Simulation summary

compound, symmetry, system, method, remark, result
monoclinic HfO2, P2_1/c, "oxygen vacancy defect complexed with a silicon atom occupying a hafnium lattice site, O site with Hf coordination number 3 and average bond distance 2.08 Å, supercell moment 1 μB for charge -1, 0 μB for charge -2", HISS, -, configuration-coordinate difference ΔQ between the q = -1 and q = -2 equilibrium geometries 2.45 amu^½ Å; peak atomic displacement for the -1/-2 charge-state pair 0.13 Å
ZnO, -, "phosphorus atom occupying an oxygen lattice site, total spin moment of 0 μB in the +7 charge state and 1 μB in the +6 charge state", HSE06, it has rearranged away from the named sites; the same atoms are lower as another defect; an unsure charge correction, configuration-coordinate difference ΔQ between the q = +7 and q = +6 equilibrium geometries 9.52 amu^½ Å; peak atomic displacement for the +7/+6 charge-state pair 0.76 Å
AlN, -, "nitrogen vacancy defect complexed with a calcium atom occupying an aluminum lattice site, total spin moment of 0 μB in the 0 charge state and 1 μB in the -1 charge state", r²SCAN, -, configuration-coordinate difference ΔQ between the q = 0 and q = -1 equilibrium geometries 1.53 amu^½ Å; peak atomic displacement for the 0/-1 charge-state pair 0.13 Å
GaN, -, "hydrogen interstitial complexed with a fluorine atom occupying a nitrogen lattice site, total spin moment of 0 μB in the +3 charge state and 1 μB in the +2 charge state", HSE06, one charge is never the lowest (negative U); the pair isn't bound at some charges, configuration-coordinate difference ΔQ between the q = +3 and q = +2 equilibrium geometries 3.37 amu^½ Å; peak atomic displacement for the +3/+2 charge-state pair 0.63 Å
alpha-Al2O3, -, "vanadium atom occupying an aluminum lattice site, total spin moment of 0 μB in the +2 charge state and 1 μB in the +1 charge state", r²SCAN, -, configuration-coordinate difference ΔQ between the q = +2 and q = +1 equilibrium geometries 1.12 amu^½ Å; peak atomic displacement for the +2/+1 charge-state pair 0.11 Å
3C-SiC, -, "boron atom occupying a silicon lattice site, total spin moment of 1 μB in the 0 charge state and 0 μB in the -1 charge state", r²SCAN, -, configuration-coordinate difference ΔQ between the q = 0 and q = -1 equilibrium geometries 1.65 amu^½ Å; peak atomic displacement for the 0/-1 charge-state pair 0.33 Å
Si, -, "interstitial silicon complexed with a substitutional bismuth dopant, total spin moment of 0 μB in the +3 charge state and 1 μB in the +2 charge state", HSE06, one charge is never the lowest (negative U); the pair isn't bound at some charges, configuration-coordinate difference ΔQ between the q = +3 and q = +2 equilibrium geometries 2.76 amu^½ Å; peak atomic displacement for the +3/+2 charge-state pair 0.44 Å
cubic diamond (C), -, "substitutional tungsten dopant, total spin moment of 0 μB in the -2 charge state and 1 μB in the -3 charge state", r²SCAN, an unsure charge correction; one charge would lose its carrier to a band, configuration-coordinate difference ΔQ between the q = -2 and q = -3 equilibrium geometries 2.09 amu^½ Å; peak atomic displacement for the -2/-3 charge-state pair 0.14 Å